Simulation summary

* RbSrSb [P4/nmm], (100) surface, 14.0 Å film: r2SCAN ionization energy 3.3 eV
* PtCo4Fe3 [I4/mmm]: r2SCAN density of states within about 0.4 eV of the Fermi level 0.563 states/eV per atom, spin polarisation near the Fermi level -56.86 %, largest spin moment on one atom 3.171 μB
* Zn3NiPt [C2/c], (001)-oriented surface, film thickness 4.3 Å: HSE06 work function 4.5 eV
* C14 Co2Ta, zirconium atom occupying a cobalt lattice site (Zr_Co) (site 1 of 2), 1 out of 24: r2SCAN lattice constant a 4.841 Å, lattice constant c 7.775 Å, mean distance from the doped site to its 6 nearest neighbours 2.538 Å, change in volume per atom 2.517 %